orthorhombic Mo<sub>2</sub>C (dimolybdenum carbide) (space group Pbcn), dissolved Co, Δμ<sub>i</sub> ≤ 0 and vacancy E<sub>f</sub> ≥ 0 as the only bounds on the rich limits, no limits from other compounds / DFT-r2SCAN (remark: this method missed its lab check; this route is in doubt) / Q (V_Mo mechanism, equilibrium, Mo-rich, from the most stable site) 4.85 eV / C-rich equilibrium activation enthalpy of diffusion via V_Mo, with its most stable site as the zero of energy 4.60 eV